First-principles data

Within r2SCAN on r2SCAN+rVV10 geometries, a surface Ir atom (bonded to 9 Ir, and to Cl of the adsorbate; level with the adsorbate-free surface's top heavy atom; one of 4 alike) beside reacted BCl3 (split into BCl2 (on Ir) and Cl (on Ir)) on bare Ir(111) (coverage 0.98 per nm²) (remark: other products may be lower) is found to have a Bader charge on Ir in the ground state of 0.04 e, a QTAIM charge of Ir in the presence of the core hole, including the hole's charge of -0.11 e and a range (max − min) of Ir 4f7/2 shifts over like atoms in the initial-state approximation of 0.14 eV.